crystal, symmetry, system, functional, remark, result, measured
kesterite ZnCu2GeS4, "I-4, no. 82", "rhodium-on-copper substitution (site 1 of 2), substitution level 1/10", DFT-HSE06, -, lattice constant a 5.348 Å; lattice constant c 10.66 Å; mean dopant–neighbour distance over the 4 closest atoms 2.388 Å; relative change in volume per atom 0.716 %, -
triclinic ScK3H5F, "P1, no. 1", -, DFT-HSE06, -, enthalpy of formation -0.86 eV/atom, -
cubic AgAuMg2(110) surface, "Fm-3m, no. 225", 11.5 Å thick layer, r²SCAN+D3(BJ)-ATM+SOC, -, theoretical energy band gap 0.00 eV, -
monoclinic AlScLa2O6, "P21/c, no. 14", -, B3LYP, -, theoretical largest gap near EF 6.345 eV; theoretical HOMO-LUMO gap 6.345 eV, -
tetragonal Mo4Zr(100) surface, "I4/m, no. 87", 3.6 Å thick layer, DFT-HSE06, -, electronic DOS in a window of about ±0.2 eV centered on the Fermi energy 0.756 states/eV per atom, -
orthorhombic AlCr(010) surface, "Pnma, no. 62", 4.1 Å thick layer, DFT-PBEsol, doubtful, highest spin moment of any atom 1.996 μB, -
YAu3Ga2, C2/m, "(100) surface, 22.9 Å film", DFT-r2SCAN, -, average distance from each atom to its closest neighbor 2.655 Å; film thickness (nucleus to nucleus) 22.06 Å; shortest interatomic distance 2.523 Å, -
monoclinic InCd2CuSe4, "Cm, no. 8", -, PET-OMAD-S (machine-learned potential), -, volume 26.0 Å3/atom, -
Ni4Ag5, I4/mmm, -, DFT-PBEsol, -, theoretical energy band gap 0.00 eV, -
tetragonal NaCoBa2N, "P4/mmm, no. 123", -, r²SCAN-L, -, electronic DOS in a window of about ±0.4 eV centered on the Fermi energy 0.573 states/eV per atom, -
tetragonal AgPd4Ca5(101) surface, "P4/mmm, no. 123", 6.9 Å thick layer, DFT-PBEsol, -, γ_surf 1.16 J/m², -
tetragonal Sr4Sb2N(100) surface, "I4/mmm, no. 139", 10.0 Å thick layer, r²SCAN+SOC, doubtful: it includes the strain energy of another functional's geometry, γ_surf 0.67 J/m², -
monoclinic FeZrScSi2, "C2/m, no. 12", -, HSE12s, -, volume 15.8 Å3/atom, -
orthorhombic ZnAg2Cu3, "Cmmm, no. 65", -, DFT-r2SCAN, -, lattice constant a 3.933 Å; unit cell dimension b 11.79 Å; lattice constant c 7.157 Å; mass density 9.438 g/cm³; average distance from each atom to its closest neighbor 2.604 Å; average distance from Zn to its 12 nearest neighbors 2.654 Å, -
trigonal Ni2Pd5Co3, "P3m1, no. 156", "silver-on-nickel substitution (site 1 of 2), dopant: Ag, 16.7%", DFT-PBEsol, -, electronic DOS in a window of about ±0.4 eV centered on the Fermi energy 1.224 states/eV per atom; spin polarization near the Fermi level -56.35 %; net μ_spin per cell 24.28 μB; highest spin moment of any atom 2.019 μB, -
orthorhombic AlNiRhY2, "Imm2, no. 44", -, r²SCAN+rVV10, -, volume 19.2 Å3/atom, -
rhombohedral GaMg3Ca2, "R-3m, no. 166", -, PET-OMat-S (machine-learned potential), -, elastic stiffness coefficient c44 13.03 GPa; Poisson's ratio from the Hill-averaged bulk and shear moduli 0.293, -
Pt2CuIn, P4/mmm, -, PET-OMat-S (machine-learned potential), -, elastic stiffness coefficient c44 66.71 GPa; Poisson's ratio from the Hill-averaged bulk and shear moduli 0.336; longitudinal sound velocity vl (polycrystalline) 4.075 km s⁻¹; vt (polycrystal) 2.027 km s⁻¹; Debye temperature derived from elastic moduli 269.7 K, -
RbCO2, Pbam, "(010) surface, 22.6 Å film", r²SCAN+D3(BJ), -, γ_surf 1.60 J/m², -
alpha-MoB2, -, "antimony-on-molybdenum substitution, substitution level 1/18", DFT-PBEsol, -, electronic DOS in a window of about ±0.4 eV centered on the Fermi energy 0.465 states/eV per atom, -
monoclinic MoW2S4Te2, "Cm, no. 8", "nanosheet, 2 layers thick", HSE06+D3, -, average distance from each atom to its closest neighbor 2.455 Å; thickness t measured between outermost atomic centres 10.22 Å; average spacing between neighboring layers 6.707 Å, -
monoclinic Y2O3, C2/m, "Au substituting for Y (site 1 of 3), 16.7% Au", DFT-HSE06, "doubtful: the cells may differ in a second way, such as a distortion that only some of them made, so their differences needn't come from the stated change", theoretical largest gap near EF 3.732 eV; theoretical HOMO-LUMO gap 3.732 eV, undoped Y2O3 (Ia-3): band gap = 5.6 eV (approximate)
GdOCl, P4/nmm, "Br substituting for Cl, 1 in 8", DFT-HSE06, -, theoretical largest gap near EF 6.109 eV; theoretical HOMO-LUMO gap 6.109 eV; net μ_spin per cell 56 μB; highest spin moment of any atom 6.936 μB, -
monoclinic HfSeTe, "C2/m, no. 12", "neutral native hafnium interstitial, 36-atom supercell", r²SCAN+D3(BJ), -, largest displacement of a host atom 0.143 Å, -
CsNa5Bi2, P3m1, "neutral Na vacancy (next to 4 Bi, 1 Cs and 6 Na), 32-atom cell", revPBE0, "doubtful: the k-mesh, or the interpolation on it, may be too coarse", net μ_spin per cell 3 μB; highest spin moment of any atom 0.261 μB, -
FeCoNiB3, Cm, "Cu substituting for Ni (site 2 of 2), 1 in 6", BEEF-vdW, doubtful: it includes the strain energy of another functional's geometry, substitutional energy 1.23 eV, -
orthorhombic CoSe2, "Pnnm, no. 58", "nickel-on-cobalt substitution, substitution level 1/8", DFT-PBEsol, -, substitutional energy 0.24 eV, -
Rh3Bi2S2, I213, -, DFT-r2SCAN, -, lattice constant a 8.262 Å, -
tetragonal Ga2NiRhSr, "I-4m2, no. 119", "neutral strontium-on-rhodium antisite defect, 25-atom cell, μi = μi(pure element)", r²SCAN+SOC, doubtful: it includes the strain energy of another functional's geometry, energy of formation 4.01 eV, -
tetragonal BZrN2Cl, "I-4m2, no. 119", -, PET-MAD-S 1.6 (machine-learned potential), -, compression modulus 146 GPa, -
Al16P10SiAs5, Cc, far pair, r²SCAN+D3(BJ)+SOC, doubtful: it includes the strain energy of another functional's geometry, pair binding energy (negative = bound) -0.067 eV, -
triclinic Zr5HfC5, "P-1, no. 2", "neutral nitrogen interstitial defect, 33-atom supercell", r²SCAN+SOC, -, electronic DOS in a window of about ±0.4 eV centered on the Fermi energy 0.233 states/eV per atom, -